Calculated properties

With r2SCAN, we obtain for YbMgTl2 (space group Fm-3m) an ε_2^inter(3 eV) of 13 and an ε_2^inter(5 eV) of 3.3.

With r2SCAN, we obtain for Y5Pd4Ag (space group P4/mmm, No. 123) an ε_2^inter(0.5 eV) of 24, an ε_2^inter(0.75 eV) of 8.9, an ε_2^inter(1 eV) of 7.0, an ε_2^inter(1.25 eV) of 9.4, an ε_2^inter(1.5 eV) of 11 and an ε_2^inter(2 eV) of 7.1.

Calculations on Ho2Mo3Si4 (space group P21/c, No. 14) with r2SCAN yield an ε_2^inter(3 eV) of 16 and an ε_2^inter(5 eV) of 10.

Calculations on MnNi2Ir (space group I-4m2, No. 119) with r2SCAN yield an ε_2^inter(0.5 eV) of 153, an ε_2^inter(0.75 eV) of 94, an ε_2^inter(1 eV) of 59, an ε_2^inter(1.25 eV) of 44, an ε_2^inter(1.5 eV) of 34 and an ε_2^inter(2 eV) of 37.

Calculations on Y2Rh2CuSi3 (space group Amm2) with r2SCAN yield an ε_2^inter(3 eV) of 9.6 and an ε_2^inter(5 eV) of 8.7.

Calculations on CaAu8Sn2 (space group Immm, No. 71) with r2SCAN yield an ε_2^inter(3 eV) of 8.3 and an ε_2^inter(5 eV) of 4.6.

Calculations on Fe2RhCu (space group Cmmm, No. 65) with r2SCAN yield an ε_2^inter(0.5 eV) of 38, an ε_2^inter(0.75 eV) of 30, an ε_2^inter(1 eV) of 33, an ε_2^inter(1.25 eV) of 30, an ε_2^inter(1.5 eV) of 28 and an ε_2^inter(2 eV) of 25.

Calculations on ZrIr3B4 (space group P63/m, No. 176) with r2SCAN yield an ε_2^inter(0.5 eV) of 19, an ε_2^inter(0.75 eV) of 20, an ε_2^inter(1 eV) of 18, an ε_2^inter(1.25 eV) of 20, an ε_2^inter(1.5 eV) of 17 and an ε_2^inter(2 eV) of 20.

With r²SCAN+rVV10, we obtain for Y2GaSb (space group Cmcm, No. 63) an ε_2^inter(3 eV) of 11 and an ε_2^inter(5 eV) of 10.

With r2SCAN, we obtain for Rh4AuZnGa2 (space group P4/mmm, No. 123) an ε_2^inter(3 eV) of 11 and an ε_2^inter(5 eV) of 6.2.

Calculations on Mo2MnSnN (space group P4/mmm, No. 123) with r2SCAN yield an ε_2^inter(0.5 eV) of 80, an ε_2^inter(0.75 eV) of 50, an ε_2^inter(1 eV) of 39, an ε_2^inter(1.25 eV) of 29, an ε_2^inter(1.5 eV) of 32 and an ε_2^inter(2 eV) of 23.

With r2SCAN, we obtain for Ti4Ga2AlGe5 (space group I-4m2, No. 119) an ε_2^inter(0.5 eV) of 63, an ε_2^inter(0.75 eV) of 37, an ε_2^inter(1 eV) of 27, an ε_2^inter(1.25 eV) of 22, an ε_2^inter(1.5 eV) of 24 and an ε_2^inter(2 eV) of 25.